Calculations on MgLi₂I₄ (Cmmm) with HSE06 yield a volume of 31 Å³ per atom.
With rev-vdW-DF2, we obtain for GeSb4Se7 (P-3m1) a shear modulus (Hill average) of 26.54 GPa, a Young's modulus (Hill average) of 65.44 GPa, an elastic constant C11 of 93.12 GPa, an elastic constant C12 of 24.11 GPa, an elastic constant C13 of 25.20 GPa and an elastic constant C33 of 48.67 GPa.
Calculations on Ba2CoB2O6 (R-3m) with r²SCAN+SOC (remark: doubtful: the average over energy may be far from the value at the Fermi level itself, and can even change the other way) yield a density of states within about 0.4 eV of the Fermi level of 0.248 states/eV per atom.
Calculations on PbCaTe₂ (P4/mmm) with HSE06 yield a computed band gap of 1.5 eV.
With r2SCAN, we obtain for A15 trimolybdenum silicide (-1.5% [001] uniaxial strain) (remark: doubtful) a density of states within about 0.2 eV of the Fermi level of 0.468 states/eV per atom.
With HISS, we obtain for AlTaK₂O₆ (Fm-3m) (-1.5% [001] uniaxial strain) a volume of 12 Å³ per atom.
Calculations on La₂BaO₂ (I4/mmm) with r2SCAN yield a formation energy of -2.5 eV per atom.
Calculations on AuCu2GaS4 (I-42m) (+2% biaxial strain in the (001) plane, other dimensions held) with r2SCAN yield a density of states within about 0.2 eV of the Fermi level of 0.669 states/eV per atom, an energy relative to the unstrained cell of 7.792 meV/atom and a mean in-plane stress, positive in tension of 3.308 GPa.
Calculations on Mn2CuPd6 (Fmmm) with PBEsol yield a density of states within about 0.2 eV of the Fermi level of 0.700 states/eV per atom, a spin polarisation near the Fermi level of 23.49 % and a largest spin moment on one atom of 3.709 μB.
With PBEsol, we obtain for SrV2Al9 (P6/mmm) a volume of 17 Å³ per atom.
Calculations on Ag₃K₂FrSb₂ (R-3m) (with the lattice vectors of FrRb₂Ag₃Sb₂) with PET-MAD-S 1.6 (machine-learned potential) yield a shear modulus (Hill average) of 8.51 GPa, a Young's modulus (Hill average) of 21.52 GPa, an elastic constant C11 of 24.59 GPa, an elastic constant C12 of 9.28 GPa, an elastic constant C13 of 10.90 GPa and an elastic constant C33 of 26.24 GPa.
With PBEsol, we obtain for MoTi₅CrN₇ (R3m) a density of states within about 0.4 eV of the Fermi level of 0.463 states/eV per atom, a spin polarisation near the Fermi level of 3.48 % and a largest spin moment on one atom of 1.955 μB.
Calculations on Na₃Rb₂Br₅ (C2/m) (-0.5% [001] uniaxial strain) with HSE06 yield a computed smallest direct gap of 5.162 eV.
With rVV10, we obtain for C10H16N2O3Te4 (C2/c) (remark: without LO-TO splitting) a highest zone-center phonon of 3155 cm⁻¹.
Calculations on Co₄HfSc₃ (Pmmm) ((001) biaxial strain, ε = -1.5%) with BEEF-vdW yield a computed band gap of 0.0 eV.
With GAM, we obtain for Zr2TiCo3Cu6 (Fmmm) (+1.6% biaxial strain in the (001) plane, other dimensions held) a density of states within about 0.4 eV of the Fermi level of 0.395 states/eV per atom.